Relaxed structures from a DFT study of N on O's site near the interface of amorphous HfO2 on amorphous InGaZn4O7

They can include metastable forms and reference structures, such as a clean host or a free molecule. Learned potentials proposed many of the starting structures, and made any amorphous part.

A periodic cell (Ga11Hf40In11NO156Zn44, charge +4, net moment 1 μB), relaxed in r2SCAN:
263
Lattice="11 0 0 0 11 0 0 0 26.5684" pbc="T T T"
O 4.422 8.514 0.111
O 2.989 6.354 0.632
O 0.015 7.064 0.605
In 1.384 2.523 0.986
O 9.745 9.433 1.001
Zn 0.17 10.726 1.145
O 6.644 8.947 1.201
O 1.992 9.948 1.157
O 6.192 5.609 1.342
Zn 7.354 7.14 1.279
O 5.168 0.167 1.425
Zn 5.951 1.931 1.512
O 1.172 4.491 1.506
Zn 2.934 8.32 1.499
In 8.015 10.43 1.745
Zn 4.421 5.898 2.039
Zn 3.353 0.059 2.12
O 10.815 1.509 2.082
O 7.78 1.424 2.289
Zn 10.19 7.86 2.263
O 2.603 1.811 2.534
O 5.313 3.367 2.59
O 8.879 4.112 2.7
Zn 6.914 4.399 2.727
Ga 9.261 2.348 2.828
O 8.438 7.272 2.87
O 4.182 7.708 2.889
Zn 5.546 8.996 2.904
Zn 1.41 5.17 3.255
O 3.385 5.38 3.634
O 0.091 6.525 3.678
O 7.048 9.977 3.7
Zn 0.946 1.828 3.778
In 3.683 3.209 3.795
O 4.05 10.459 3.918
O 10.278 9.2 3.951
In 9.023 5.711 4.174
Zn 5.779 0.303 4.401
O 1.665 3.516 4.458
O 2.175 8.36 4.535
O 9.931 1.868 4.554
O 7.071 4.896 4.635
Ga 3.536 6.975 4.681
Zn 8.269 8.782 4.655
Ga 0.402 7.964 4.804
Zn 10.175 10.948 4.772
O 5.008 2.054 5.021
O 1.309 0.296 5.09
Ga 2.766 10.018 5.134
Zn 6.351 3.37 5.472
O 5.052 7.408 5.641
O 8.263 7.196 5.717
Zn 1.03 4.692 5.943
O 10.043 4.961 5.884
Zn 9.549 3.076 6.143
Zn 6.502 6.16 6.104
O 8.876 10.348 6.098
O 2.39 6.111 6.223
O 5.991 10.857 6.381
Ga 1.184 1.366 6.641
O 0.098 7.924 6.602
O 7.747 2.417 6.707
Zn 5.351 8.988 6.716
Zn 4.672 1.314 6.782
O 5.312 4.5 6.842
Ga 7.683 0.504 6.905
O 0.45 3.003 6.94
O 3.301 9.506 6.851
In 9.449 6.567 7.349
O 2.849 1.147 7.385
Zn 10.222 9.566 7.383
Zn 3.69 5.292 7.477
Zn 1.966 7.668 7.565
O 0.056 0.333 7.674
O 7.597 5.517 7.945
O 6.333 8.338 8.309
In 6.553 3.664 8.386
Ga 2.657 10.473 8.431
O 5.209 2.034 8.51
O 7.706 0.28 8.713
Zn 0.62 3.88 8.734
O 10.673 5.563 8.732
O 9.384 8.384 8.732
O 2.58 4.168 8.847
O 3.457 6.915 8.814
O 1.436 9.121 8.814
Zn 3.285 2.378 9.184
Ga 0.217 0.934 9.423
Zn 4.614 8.372 9.391
O 4.196 10.268 9.543
Zn 5.76 0.528 9.557
In 6.701 6.463 9.564
In 7.696 9.345 9.749
O 2.023 0.787 9.793
O 10.7 2.603 9.866
O 5.3 4.915 9.982
Zn 8.256 1.395 10.336
In 10.906 8.936 10.276
O 10.092 10.864 10.345
O 7.33 3.143 10.363
In 3.249 5.508 10.407
Ga 10.26 5.918 10.458
O 8.4 6.137 10.838
O 6.036 8.014 10.812
O 3.978 2.163 11.037
O 0.537 7.115 11.032
O 6.908 10.987 11.046
Zn 5.527 3.365 11.297
In 3.323 0.049 11.448
O 8.895 8.866 11.471
Zn 8.39 4.283 11.57
O 10.392 4.574 11.738
Zn 10.778 2.652 11.827
O 1.585 9.848 11.888
O 2.233 4.619 12.066
O 3.678 6.902 12.055
Zn 2.066 8 12.057
O 9.061 1.642 12.174
Zn 9.307 10.656 12.16
Zn 2.681 2.705 12.461
Zn 8.204 7.382 12.478
Ga 5.124 7.996 12.471
O 4.638 9.772 12.522
Zn 6.311 10.784 12.859
Zn 0.577 5.537 13.004
O 5.093 4.046 13.09
O 0.937 1.869 13.2
O 3.643 1.003 13.414
O 6.427 7.045 13.403
O 8.152 4.144 13.504
Zn 3.497 5.231 13.498
Zn 0.969 10.877 13.502
O 6.472 1.631 13.639
Ga 8.185 2.304 13.691
O 1.318 7.283 13.687
O 9.481 6.71 13.803
O 10.149 10.038 13.8
Zn 6.449 5.079 13.943
Zn 10.642 8.193 14.203
O 7.038 9.597 14.236
O 2.958 3.287 14.467
Hf 4.791 2.28 14.586
Zn 3.989 10.367 14.571
O 0.011 4.418 14.673
O 4.38 8.387 14.733
O 9.187 1.447 14.953
O 1.994 10.103 15.017
Hf 1.124 2.861 15.129
Hf 9.287 5.35 15.293
O 3.055 5.953 15.279
Hf 2.449 7.887 15.326
Hf 8.635 10.34 15.256
Hf 6.412 7.849 15.448
O 7.26 5.921 15.581
O 5.225 3.865 15.872
O 4.757 0.753 15.95
O 8.376 8.363 16.041
O 8.315 3.781 16.129
O 0.515 8.025 16.058
O 0.438 1.46 16.377
O 7.571 0.451 16.572
O 10.126 10.111 16.57
O 2.005 3.498 16.902
Hf 3.54 4.815 16.87
O 5.261 6.539 16.891
Hf 1.151 10.415 16.939
Hf 8.977 2.02 16.951
O 5.81 9.079 16.966
O 9.779 6.072 17.132
Hf 6.664 4.654 17.242
O 2.749 8.773 17.179
Hf 9.961 8.103 17.346
Hf 5.803 0.028 17.563
O 7.308 2.737 18.046
O 10.293 3.525 17.98
Hf 4.376 7.949 18.089
O 1.995 0.65 18.237
O 2.989 6.188 18.294
O 4.913 4.231 18.36
O 9.938 1.032 18.481
Hf 0.912 2.297 18.465
O 0.211 9.419 18.603
O 7.641 5.734 18.729
O 8.705 8.527 18.924
O 4.582 9.882 18.886
O 7.287 0.056 19.06
O 5.036 1.464 19.101
Hf 9.555 5.027 19.125
O 2.23 3.72 19.41
O 0.356 6.887 19.43
Hf 9.22 10.527 19.603
O 5.55 7.369 19.732
Hf 7.212 1.945 19.887
Hf 4.158 3.229 19.907
Hf 1.89 5.674 19.993
O 8.658 3.487 20.242
Hf 7.562 7.467 20.201
Hf 0.999 8.775 20.306
Hf 4.265 10.991 20.466
O 0.502 1.938 20.554
O 2.74 7.639 20.561
O 10.946 4.652 20.661
O 2.338 10.344 20.708
O 8.762 1.04 20.907
O 5.934 3.235 20.874
O 8.926 6.271 20.952
O 10.726 10.247 21.064
O 3.34 1.723 21.196
O 3.729 5.069 21.211
O 8.035 9.309 21.195
Hf 4.554 7.372 21.516
O 6.038 0.697 21.584
Hf 9.863 2.639 21.625
O 4.794 9.403 21.692
Hf 1.564 0.831 21.89
O 0.025 7.957 22.064
O 1.479 5.912 22.208
Hf 10.387 5.869 22.242
O 6.531 7.511 22.236
Hf 6.648 9.921 22.486
Hf 6.112 2.582 22.75
O 6.629 4.69 22.905
O 10.778 1.094 23.026
O 8.034 2.361 23.015
O 1.503 3.181 22.95
Hf 10.118 9.74 22.979
O 9.963 4.146 23.108
Hf 2.846 4.54 23.065
O 1.461 9.717 23.153
O 3.671 7.257 23.322
Hf 1.617 7.656 23.445
O 8.353 10.644 23.481
O 4.361 3.279 23.616
N 7.443 5.166 23.756
O 8.989 8.097 23.766
O 2.306 0.992 23.918
O 5.953 1.149 24.251
Hf 7.158 7.321 24.293
O 6.184 9.115 24.413
O 0.096 6.716 24.522
Hf 0.632 2.274 24.616
Hf 8.036 1.115 24.72
O 2.505 5.582 24.765
O 7.533 4.351 24.93
O 10.749 9.731 24.947
Zn 9.381 4.004 25.012
Hf 4.095 1.942 25.15
O 5.633 6.246 25.183
Hf 1.918 10.37 25.175
O 9.633 2.061 25.321
O 2.189 8.332 25.269
Hf 3.879 7.07 25.475
O 3.844 10.964 25.644
O 0.173 4.038 25.654
Hf 9.966 8.057 25.744
O 2.461 2.891 25.794
O 8.18 7.22 26.054
O 0.889 0.846 26.169
O 7.452 0.061 26.313
Zn 6.012 4.611 26.252
Hf 5.611 10.063 26.305
O 5.391 2.811 26.376
Hf 1.162 5.617 26.403

A periodic cell (Ga11Hf40In11NO156Zn44, charge +3), relaxed in r2SCAN:
263
Lattice="11 0 0 0 11 0 0 0 26.5684" pbc="T T T"
O 4.402 8.527 0.112
O 10.987 7.142 0.639
O 2.941 6.412 0.667
In 1.38 2.567 0.894
O 9.715 9.516 0.985
Zn 0.166 10.793 1.063
O 6.637 8.994 1.192
O 1.989 10.004 1.159
O 6.183 5.638 1.314
Zn 7.33 7.186 1.328
O 5.165 0.202 1.437
Zn 5.905 1.99 1.464
Zn 2.914 8.367 1.511
O 1.2 4.507 1.551
In 7.972 10.524 1.676
O 10.816 1.565 2.037
Zn 4.409 5.936 2.027
Zn 3.338 0.118 2.108
O 7.773 1.51 2.213
Zn 10.172 7.944 2.278
O 2.589 1.873 2.488
O 5.324 3.393 2.619
O 8.878 4.167 2.688
Zn 6.912 4.437 2.718
Ga 9.266 2.399 2.78
O 8.429 7.328 2.903
O 4.193 7.748 2.893
Zn 5.527 9.078 2.879
Zn 1.413 5.194 3.292
O 3.392 5.412 3.643
Zn 0.943 1.864 3.731
O 0.084 6.543 3.695
O 7.056 10.042 3.679
In 3.674 3.233 3.786
O 4.039 10.5 3.912
O 10.29 9.22 3.955
In 9.024 5.742 4.183
Zn 5.775 0.337 4.405
O 9.918 1.898 4.514
O 1.671 3.527 4.482
O 2.178 8.378 4.543
O 7.071 4.922 4.638
Zn 8.249 8.801 4.625
Ga 3.55 7.007 4.678
Zn 10.163 10.98 4.748
Ga 0.404 7.979 4.816
O 4.995 2.076 5.03
O 1.307 0.33 5.072
Ga 2.761 10.046 5.129
Zn 6.339 3.396 5.47
O 8.26 7.227 5.728
O 5.05 7.423 5.666
O 10.034 4.974 5.892
Zn 1.022 4.702 5.964
Zn 9.539 3.085 6.124
Zn 6.505 6.178 6.123
O 8.878 10.38 6.09
O 2.384 6.12 6.241
O 5.989 10.87 6.383
Ga 1.183 1.377 6.635
O 0.093 7.933 6.611
O 7.742 2.43 6.707
Zn 5.347 9.005 6.742
Zn 4.667 1.326 6.788
O 3.304 9.536 6.845
Ga 7.678 0.517 6.915
O 0.43 3.004 6.943
O 5.317 4.511 6.857
O 2.843 1.165 7.396
In 9.442 6.577 7.362
Zn 10.203 9.575 7.374
Zn 3.69 5.297 7.488
Zn 1.963 7.66 7.58
O 0.078 0.321 7.676
O 7.591 5.53 7.965
O 6.328 8.341 8.331
In 6.56 3.665 8.4
Ga 2.659 10.476 8.434
O 5.217 2.034 8.514
O 7.709 0.28 8.722
Zn 0.61 3.869 8.744
O 10.656 5.549 8.742
O 9.383 8.393 8.733
O 3.461 6.904 8.833
O 1.452 9.113 8.821
O 2.574 4.158 8.857
Zn 3.289 2.372 9.198
Ga 0.221 0.919 9.428
Zn 4.613 8.362 9.425
O 4.2 10.264 9.546
Zn 5.761 0.534 9.576
In 6.702 6.453 9.604
O 2.025 0.777 9.807
In 7.691 9.34 9.765
O 10.685 2.584 9.868
O 5.306 4.893 10
In 10.917 8.925 10.278
Zn 8.266 1.378 10.37
O 7.343 3.128 10.383
In 3.253 5.49 10.425
O 10.095 10.854 10.357
Ga 10.26 5.895 10.476
O 6.025 7.998 10.842
O 8.404 6.109 10.867
O 4.004 2.129 11.037
O 0.541 7.097 11.018
O 6.909 10.978 11.059
Zn 5.54 3.344 11.318
In 3.331 0.014 11.461
O 8.903 8.843 11.474
Zn 8.393 4.258 11.615
O 10.396 4.543 11.748
Zn 10.775 2.617 11.832
O 1.595 9.804 11.879
O 2.24 4.579 12.073
O 3.683 6.867 12.071
Zn 2.06 7.953 12.068
O 9.065 1.604 12.227
Zn 9.326 10.621 12.184
Zn 2.695 2.661 12.454
Zn 8.226 7.369 12.511
Ga 5.12 7.961 12.531
O 4.661 9.751 12.533
Zn 6.338 10.754 12.886
Zn 0.566 5.473 13.047
O 5.108 4.002 13.117
O 0.952 1.809 13.16
O 3.654 0.962 13.422
O 6.458 6.998 13.406
O 8.159 4.095 13.546
Zn 3.493 5.167 13.53
Zn 0.995 10.824 13.521
O 6.495 1.59 13.698
O 1.326 7.213 13.69
Ga 8.214 2.256 13.77
O 9.491 6.659 13.834
O 10.173 9.994 13.813
Zn 6.449 5.044 13.971
Zn 10.659 8.139 14.247
O 7.099 9.546 14.227
O 2.954 3.235 14.446
Hf 4.792 2.236 14.619
Zn 4.003 10.308 14.57
O 10.975 4.337 14.675
O 4.42 8.304 14.688
O 2.027 9.978 14.984
O 9.229 1.453 15.065
Hf 1.133 2.783 15.104
Hf 9.264 5.276 15.313
O 3.076 5.877 15.317
Hf 2.474 7.809 15.326
Hf 8.679 10.301 15.293
Hf 6.448 7.813 15.459
O 7.243 5.876 15.603
O 5.185 3.797 15.933
O 4.737 0.694 15.964
O 8.402 8.312 16.049
O 0.554 7.902 16.076
O 8.244 3.742 16.191
O 0.673 1.27 16.267
O 7.527 0.402 16.535
O 10.181 9.997 16.561
O 1.964 3.455 16.89
O 5.271 6.477 16.94
Hf 1.212 10.339 16.945
Hf 3.505 4.758 16.952
O 5.808 9.037 16.956
Hf 8.83 2 17.078
O 9.762 5.992 17.14
O 2.795 8.726 17.161
Hf 6.62 4.619 17.306
Hf 10 8.011 17.369
Hf 5.795 10.996 17.588
O 10.27 3.445 18.001
Hf 4.394 7.891 18.106
O 7.233 2.694 18.162
O 2.032 0.563 18.28
O 2.963 6.158 18.33
O 10.041 0.944 18.371
Hf 0.927 2.205 18.423
O 4.882 4.187 18.435
O 0.226 9.339 18.611
O 7.636 5.699 18.762
O 8.687 8.479 18.885
O 4.633 9.818 18.905
O 7.36 0.065 18.996
O 5.028 1.428 19.133
Hf 9.544 4.973 19.162
O 2.215 3.675 19.392
O 0.309 6.789 19.387
Hf 9.259 10.479 19.548
O 5.543 7.322 19.766
Hf 4.119 3.174 19.995
Hf 1.833 5.606 20.03
Hf 7.159 1.839 20.07
Hf 7.579 7.431 20.207
O 8.605 3.452 20.264
Hf 0.967 8.696 20.332
O 0.523 1.875 20.5
Hf 4.254 10.937 20.471
O 2.689 7.56 20.588
O 10.876 4.567 20.742
O 2.317 10.228 20.669
O 8.841 0.982 20.837
O 8.985 6.28 20.931
O 10.751 10.223 21.045
O 5.857 3.161 21.056
O 3.286 1.629 21.164
O 3.66 5.032 21.208
O 8.133 9.259 21.164
O 6.069 0.447 21.406
Hf 4.524 7.389 21.535
Hf 9.912 2.626 21.57
Hf 1.538 0.718 21.833
O 4.663 9.356 21.769
O 10.933 7.929 22.103
O 1.355 5.911 22.246
O 6.511 7.635 22.248
Hf 10.245 5.793 22.399
Hf 6.651 9.821 22.408
O 7.073 5.129 22.476
O 8.11 2.379 22.835
O 1.629 3.209 22.921
Hf 6.375 3.307 22.947
O 10.783 1.076 22.992
Hf 10.073 9.764 22.95
Hf 2.83 4.669 23.1
O 1.446 9.714 23.107
O 10.201 3.942 23.222
O 3.585 7.106 23.305
O 8.293 10.67 23.383
N 7.886 5.561 23.472
Hf 1.529 7.645 23.464
O 4.448 3.611 23.682
O 2.31 1.015 23.838
O 8.929 8.225 23.854
O 6.032 1.602 24.179
Hf 7.124 7.386 24.376
O 6.126 9.202 24.411
Hf 0.604 2.376 24.498
Hf 7.989 1.149 24.595
O 10.997 6.73 24.561
O 7.555 4.504 24.661
O 2.372 5.657 24.84
O 10.772 9.755 24.918
Hf 4.134 2.068 25.033
Zn 9.323 3.986 25.061
O 5.579 6.26 25.11
Hf 1.928 10.448 25.095
O 2.22 8.403 25.221
O 9.572 2.061 25.265
Hf 3.812 7.084 25.484
O 3.89 0.075 25.573
O 2.447 2.948 25.69
O 0.104 4.024 25.782
Hf 9.925 8.135 25.762
O 0.881 0.902 26.093
O 8.158 7.24 26.109
O 7.378 0.116 26.22
Zn 6.058 4.682 26.174
Hf 5.565 10.09 26.29
O 5.324 2.931 26.387
Hf 1.087 5.645 26.469

A periodic cell (Ga11Hf40In11NO156Zn44, charge +5), relaxed in r2SCAN:
263
Lattice="11 0 0 0 11 0 0 0 26.5684" pbc="T T T"
O 4.445 8.479 0.074
O 3.019 6.325 0.602
O 0.023 7.04 0.573
In 1.342 2.5 1.02
O 9.733 9.386 0.972
O 1.974 9.927 1.125
Zn 7.369 7.115 1.247
O 6.657 8.921 1.161
Zn 0.145 10.689 1.173
O 5.154 0.114 1.43
O 6.173 5.611 1.35
Zn 5.938 1.877 1.548
O 1.178 4.482 1.505
Zn 2.941 8.312 1.461
In 8.021 10.389 1.755
Zn 3.332 0.032 2.133
O 10.791 1.472 2.099
Zn 4.409 5.912 2.065
Zn 10.191 7.828 2.248
O 7.767 1.383 2.305
O 2.589 1.788 2.538
O 5.295 3.36 2.556
O 8.862 4.085 2.695
Zn 6.901 4.382 2.737
O 8.44 7.233 2.834
Ga 9.238 2.322 2.851
O 4.161 7.719 2.872
Zn 5.55 8.972 2.885
Zn 1.405 5.166 3.259
O 3.381 5.378 3.643
O 0.089 6.527 3.662
O 7.038 9.945 3.691
Zn 0.936 1.82 3.8
In 3.681 3.2 3.792
O 10.264 9.199 3.931
O 4.038 10.46 3.923
In 9.017 5.699 4.167
Zn 5.774 0.283 4.402
O 1.663 3.513 4.45
O 2.168 8.36 4.537
O 9.928 1.862 4.567
O 7.063 4.889 4.63
Ga 3.521 6.975 4.694
Zn 8.267 8.793 4.686
Ga 0.392 7.968 4.793
Zn 10.182 10.938 4.784
O 5.014 2.053 5.009
O 1.3 0.287 5.101
Ga 2.762 10.014 5.145
Zn 6.355 3.366 5.487
O 5.057 7.413 5.618
O 8.265 7.186 5.703
Zn 1.034 4.692 5.944
O 10.047 4.96 5.873
Zn 6.499 6.159 6.1
O 8.875 10.338 6.099
Zn 9.554 3.078 6.156
O 2.392 6.11 6.223
O 5.997 10.858 6.374
Ga 1.185 1.366 6.65
O 0.095 7.926 6.591
O 7.752 2.416 6.709
Zn 5.355 8.986 6.706
Zn 4.677 1.318 6.777
O 5.316 4.505 6.845
Ga 7.688 0.504 6.904
O 0.459 3.009 6.94
O 3.309 9.498 6.856
In 9.454 6.567 7.342
O 2.855 1.141 7.379
Zn 10.237 9.569 7.393
Zn 3.692 5.291 7.481
Zn 1.962 7.668 7.567
O 0.042 0.348 7.676
O 7.608 5.512 7.936
O 6.343 8.336 8.292
In 6.557 3.666 8.392
Ga 2.668 10.473 8.433
O 5.213 2.036 8.506
O 7.711 0.282 8.712
Zn 0.632 3.887 8.736
O 10.691 5.574 8.724
O 9.39 8.383 8.732
O 3.458 6.92 8.811
O 1.427 9.133 8.803
O 2.592 4.171 8.852
Zn 3.294 2.381 9.188
Ga 0.228 0.942 9.426
Zn 4.624 8.373 9.368
O 4.205 10.268 9.546
Zn 5.769 0.532 9.556
In 6.718 6.466 9.552
In 7.704 9.351 9.743
O 2.036 0.793 9.791
O 10.716 2.613 9.87
O 5.313 4.924 9.986
Zn 8.267 1.401 10.335
In 10.91 8.943 10.277
O 10.101 10.873 10.344
O 7.339 3.148 10.367
In 3.261 5.516 10.408
Ga 10.276 5.928 10.45
O 8.415 6.143 10.831
O 6.055 8.026 10.792
O 3.991 2.17 11.043
O 0.552 7.124 11.034
O 6.918 10.997 11.046
Zn 5.539 3.374 11.303
In 3.338 0.059 11.45
O 8.908 8.879 11.469
Zn 8.411 4.288 11.561
O 10.41 4.587 11.735
Zn 10.799 2.665 11.829
O 1.6 9.863 11.893
O 2.254 4.631 12.075
O 3.694 6.914 12.056
Zn 2.082 8.014 12.053
O 9.079 1.657 12.173
Zn 9.316 10.67 12.156
Ga 5.146 8.01 12.438
Zn 2.702 2.719 12.469
Zn 8.224 7.388 12.464
O 4.648 9.778 12.531
Zn 6.318 10.804 12.856
Zn 0.597 5.553 12.993
O 5.114 4.061 13.102
O 0.959 1.889 13.211
O 3.672 1.02 13.425
O 6.441 7.074 13.394
O 8.179 4.165 13.506
Zn 3.516 5.25 13.503
Zn 0.986 10.896 13.501
O 6.495 1.648 13.646
Ga 8.207 2.324 13.687
O 1.333 7.299 13.687
O 9.499 6.728 13.794
O 10.163 10.062 13.799
Zn 6.475 5.108 13.923
Zn 10.655 8.215 14.185
O 7.04 9.63 14.245
O 2.984 3.309 14.485
Hf 4.816 2.296 14.592
Zn 4.01 10.386 14.581
O 0.037 4.438 14.676
O 4.393 8.412 14.772
O 9.21 1.476 14.957
O 2.012 10.13 15.023
Hf 1.148 2.882 15.132
Hf 8.649 10.373 15.247
Hf 9.305 5.363 15.274
O 3.069 5.972 15.29
Hf 2.459 7.906 15.321
Hf 6.428 7.876 15.433
O 7.277 5.941 15.569
O 5.245 3.873 15.9
O 4.784 0.776 15.968
O 8.395 8.388 16.015
O 8.336 3.803 16.141
O 0.523 8.075 16.051
O 0.453 1.488 16.389
O 7.598 0.482 16.584
O 10.127 10.15 16.579
O 2.031 3.512 16.924
Hf 3.567 4.828 16.869
O 5.284 6.548 16.891
Hf 1.157 10.425 16.931
Hf 9.008 2.043 16.953
O 5.852 9.102 16.974
O 9.796 6.096 17.117
Hf 6.688 4.68 17.233
O 2.753 8.778 17.188
Hf 9.957 8.128 17.32
Hf 5.836 0.054 17.567
O 10.327 3.552 17.998
O 7.337 2.766 18.066
Hf 4.4 7.973 18.06
O 2.013 0.648 18.239
O 3.007 6.192 18.309
O 4.945 4.259 18.39
O 9.976 1.059 18.492
Hf 0.945 2.303 18.459
O 0.212 9.413 18.598
O 7.671 5.773 18.725
O 8.697 8.568 18.898
O 4.6 9.903 18.873
O 7.314 0.107 19.079
O 5.059 1.495 19.143
Hf 9.599 5.072 19.113
O 2.265 3.713 19.45
O 0.338 6.845 19.434
Hf 9.235 10.562 19.594
O 5.548 7.385 19.718
Hf 7.248 2.004 19.908
Hf 4.197 3.249 19.919
Hf 1.904 5.676 19.984
Hf 7.573 7.475 20.15
O 8.675 3.53 20.251
Hf 0.995 8.787 20.296
Hf 4.26 10.978 20.461
O 0.544 1.939 20.564
O 2.719 7.643 20.567
O 10.948 4.626 20.691
O 2.333 10.351 20.706
O 8.801 1.087 20.911
O 8.949 6.312 20.93
O 5.955 3.273 20.969
O 10.739 10.263 21.063
O 3.756 5.097 21.24
O 8.089 9.303 21.213
O 3.398 1.72 21.281
Hf 4.53 7.35 21.483
O 6.046 0.612 21.574
Hf 9.921 2.682 21.593
O 4.776 9.386 21.685
Hf 1.565 0.819 21.918
O 0.03 7.971 22.05
O 1.486 5.913 22.201
Hf 10.392 5.902 22.231
O 6.518 7.526 22.207
Hf 6.649 9.813 22.484
Hf 5.947 2.34 22.732
Hf 10.075 9.727 22.947
O 10.756 1.09 23.031
O 7.9 2.323 22.996
O 1.419 3.182 22.964
O 9.834 4.204 23.096
Hf 2.809 4.51 23.056
O 7.322 5.22 23.168
O 1.476 9.723 23.158
O 3.687 7.275 23.319
Hf 1.63 7.667 23.43
O 8.318 10.62 23.497
O 4.312 3.227 23.631
O 8.955 8.03 23.724
N 6.943 4.233 23.785
O 2.273 0.992 23.957
O 5.874 1.006 24.306
Hf 7.143 7.237 24.261
O 6.217 9.003 24.431
O 0.096 6.7 24.478
Hf 0.587 2.249 24.641
Hf 7.998 1.095 24.73
O 2.519 5.552 24.746
O 10.716 9.68 24.909
O 7.437 4.104 24.997
Zn 9.385 4.07 24.991
O 5.635 6.107 25.126
Hf 4.003 1.897 25.184
Hf 1.875 10.336 25.201
O 9.568 2.109 25.287
O 2.183 8.295 25.273
Hf 3.904 7.043 25.443
O 0.149 4.044 25.649
Hf 9.953 8.003 25.713
O 3.79 10.924 25.68
O 2.403 2.882 25.825
O 8.189 7.077 26.001
O 0.822 0.819 26.173
O 7.451 0.054 26.327
Hf 5.606 10.062 26.294
O 5.32 2.74 26.399
Zn 5.824 4.549 26.376
Hf 1.185 5.596 26.402
